Task: estimate the r2SCAN meta-GGA result for an O atom (bonded to 3 In at 2.07 to 2.17 Å) in a-InGaZnO4 (no defects, quench #8) (remark: such values missed their lab check; a learned potential made the glass).
Answer: nuclear quadrupole coupling constant C_Q of ¹⁷O 3.07 MHz and electric field gradient asymmetry parameter 0.56